First-principles data

silver antimony telluride (AgSbTe$_2$) (space group P-3m1), neutral silver vacancy (site 1 of 2), supercell of 36 atoms by r²SCAN -> mean radial shift ⟨Δr⟩ of the defect's first neighbours (negative if inward) 0.094 Å, maximum host-atom displacement 0.118 Å
V11Mo (space group Immm), neutral V vacancy (site 1 of 5), 24-atom cell by r²SCAN -> mean radial shift ⟨Δr⟩ of the defect's first neighbours (negative if inward) -0.101 Å, maximum host-atom displacement 0.128 Å
Sn$_2$NiCu$_3$Ag$_2$ (space group Pmm2), neutral antisite nickel on the silver sublattice, supercell of 32 atoms by r²SCAN -> mean radial shift ⟨Δr⟩ of the defect's first neighbours (negative if inward) -0.087 Å, maximum host-atom displacement 0.172 Å
RhLaGe$_2$ (space group Cmcm), neutral lanthanum vacancy, supercell of 32 atoms by r²SCAN -> mean radial shift ⟨Δr⟩ of the defect's first neighbours (negative if inward) -0.019 Å, maximum host-atom displacement 0.095 Å
GaAlNP (space group P3m1), neutral P-on-N antisite, 36-atom cell by r²SCAN -> mean radial shift ⟨Δr⟩ of the defect's first neighbours (negative if inward) 0.279 Å, maximum host-atom displacement 0.327 Å
HfMoN (space group P3m1), neutral Hf vacancy, 27-atom cell by r²SCAN -> mean radial shift ⟨Δr⟩ of the defect's first neighbours (negative if inward) -0.007 Å, maximum host-atom displacement 0.075 Å
In5Ga3As8 (space group P3m1), neutral As vacancy (next to 4 In), 32-atom cell by r²SCAN -> mean radial shift ⟨Δr⟩ of the defect's first neighbours (negative if inward) -0.257 Å, maximum host-atom displacement 0.480 Å
SnGe$_6$STe$_6$ (space group Cm), neutral germanium vacancy (site 6 of 6), supercell of 42 atoms by r²SCAN -> mean radial shift ⟨Δr⟩ of the defect's first neighbours (negative if inward) 0.147 Å, maximum host-atom displacement 0.451 Å
Ga2TeSe (space group P-1), neutral Te vacancy (site 2 of 2), 32-atom cell by rVV10 -> mean radial shift ⟨Δr⟩ of the defect's first neighbours (negative if inward) -0.161 Å, maximum host-atom displacement 0.541 Å
CoSeBr (space group Pmmn), neutral antisite cobalt on the selenium sublattice, supercell of 24 atoms by r2SCAN+rVV10 -> mean radial shift ⟨Δr⟩ of the defect's first neighbours (negative if inward) 0.083 Å, maximum host-atom displacement 0.226 Å
CuRuSrO$_5$ (space group C2/c), neutral strontium vacancy, supercell of 32 atoms by r²SCAN -> mean radial shift ⟨Δr⟩ of the defect's first neighbours (negative if inward) 0.072 Å, maximum host-atom displacement 0.257 Å
Ni$_6$ScP$_4$ (space group P-6m2), neutral phosphorus vacancy (6-fold site), supercell of 33 atoms by r²SCAN -> mean radial shift ⟨Δr⟩ of the defect's first neighbours (negative if inward) 0.092 Å, maximum host-atom displacement 0.123 Å
ordered In$_{0.25}$Ga$_{0.75}$S (space group R3m), neutral sulfur vacancy (site 1 of 4), supercell of 32 atoms by r2SCAN+D3(BJ) -> mean radial shift ⟨Δr⟩ of the defect's first neighbours (negative if inward) -0.145 Å, maximum host-atom displacement 0.145 Å
InNi$_2$Co$_2$Sb (space group P-6m2), neutral antisite indium on the cobalt sublattice, supercell of 36 atoms by GGA-PBEsol (remark: not the ground state) -> mean radial shift ⟨Δr⟩ of the defect's first neighbours (negative if inward) 0.030 Å, maximum host-atom displacement 0.231 Å
CaMg6VO8 (space group P4/mmm), neutral V-on-Mg antisite (site 2 of 3), 32-atom cell by r²SCAN -> mean radial shift ⟨Δr⟩ of the defect's first neighbours (negative if inward) 0.031 Å, maximum host-atom displacement 0.042 Å
IrRhNiAl3 (space group P3m1), neutral Ni vacancy, 36-atom cell by r²SCAN -> mean radial shift ⟨Δr⟩ of the defect's first neighbours (negative if inward) -0.094 Å, maximum host-atom displacement 0.146 Å
CoRh$_2$Cr (space group I4/mmm), neutral antisite rhodium on the chromium sublattice, supercell of 32 atoms by r²SCAN -> mean radial shift ⟨Δr⟩ of the defect's first neighbours (negative if inward) -0.004 Å, maximum host-atom displacement 0.064 Å
Zn$_3$RuLa$_2$ (space group R-3m), neutral lanthanum vacancy, supercell of 24 atoms by r²SCAN -> mean radial shift ⟨Δr⟩ of the defect's first neighbours (negative if inward) -0.047 Å, maximum host-atom displacement 0.692 Å
Pd3Ni3Ag2Sn4 (space group P2/m), neutral Ni vacancy (11-fold site), 24-atom cell by r²SCAN -> mean radial shift ⟨Δr⟩ of the defect's first neighbours (negative if inward) 0.011 Å, maximum host-atom displacement 0.303 Å
ordered InP$_{0.625}$As$_{0.25}$Sb$_{0.125}$ (space group Amm2), neutral antisite phosphorus on the indium sublattice (site 4 of 4), supercell of 32 atoms by r²SCAN -> mean radial shift ⟨Δr⟩ of the defect's first neighbours (negative if inward) -0.194 Å, maximum host-atom displacement 0.242 Å
Sc5SbTe5 (space group P-1), neutral Sb-on-Te antisite (site 2 of 3), 33-atom cell by r²SCAN -> mean radial shift ⟨Δr⟩ of the defect's first neighbours (negative if inward) -0.065 Å, maximum host-atom displacement 0.073 Å
Al$_4$Mg$_8$Ca (space group C2/m), neutral antisite calcium on the magnesium sublattice (14-fold site), supercell of 26 atoms by r²SCAN -> mean radial shift ⟨Δr⟩ of the defect's first neighbours (negative if inward) 0.059 Å, maximum host-atom displacement 0.114 Å
Sn$_5$Ge$_2$Si$_5$ (space group P3m1), neutral antisite silicon on the germanium sublattice (site 2 of 2), supercell of 36 atoms by r²SCAN -> mean radial shift ⟨Δr⟩ of the defect's first neighbours (negative if inward) -0.036 Å, maximum host-atom displacement 0.039 Å
ordered Hf$_{0.75}$Ti$_{0.25}$Ir$_3$ (space group P4/mmm), neutral hafnium vacancy (site 1 of 2), supercell of 32 atoms by r²SCAN -> mean radial shift ⟨Δr⟩ of the defect's first neighbours (negative if inward) -0.095 Å, maximum host-atom displacement 0.163 Å
Bi$_2$ZnSr$_6$ (space group P31m), neutral strontium vacancy (4-fold site), supercell of 27 atoms by r²SCAN -> mean radial shift ⟨Δr⟩ of the defect's first neighbours (negative if inward) 0.143 Å, maximum host-atom displacement 0.652 Å
IrTa$_2$B$_2$ (space group P4/mbm), neutral antisite iridium on the tantalum sublattice, supercell of 30 atoms by r²SCAN -> mean radial shift ⟨Δr⟩ of the defect's first neighbours (negative if inward) -0.015 Å, maximum host-atom displacement 0.094 Å
LiOsCl6 (space group C2/m), neutral Li-on-Os antisite, 32-atom cell by r2SCAN+rVV10 -> mean radial shift ⟨Δr⟩ of the defect's first neighbours (negative if inward) 0.135 Å, maximum host-atom displacement 0.730 Å
Zr2Cr3Si (space group P63/mmc), neutral Si vacancy, 36-atom cell by r²SCAN -> mean radial shift ⟨Δr⟩ of the defect's first neighbours (negative if inward) 0.003 Å, maximum host-atom displacement 0.019 Å
Nb$_3$Ta$_4$ (space group R-3m), neutral tantalum vacancy (next to 4 Nb and 4 Ta), supercell of 28 atoms by r²SCAN -> mean radial shift ⟨Δr⟩ of the defect's first neighbours (negative if inward) -0.152 Å, maximum host-atom displacement 0.194 Å
Ca6NbO8 (space group Fm-3m), neutral Ca vacancy, 30-atom cell by r²SCAN -> mean radial shift ⟨Δr⟩ of the defect's first neighbours (negative if inward) 0.112 Å, maximum host-atom displacement 0.150 Å
AlCuRhTi (space group F-43m), neutral titanium vacancy, supercell of 32 atoms by r²SCAN -> mean radial shift ⟨Δr⟩ of the defect's first neighbours (negative if inward) -0.420 Å, maximum host-atom displacement 0.960 Å
hexagonal close-packed ruthenium metal, neutral ruthenium vacancy, supercell of 36 atoms by r²SCAN -> mean radial shift ⟨Δr⟩ of the defect's first neighbours (negative if inward) -0.002 Å, maximum host-atom displacement 0.026 Å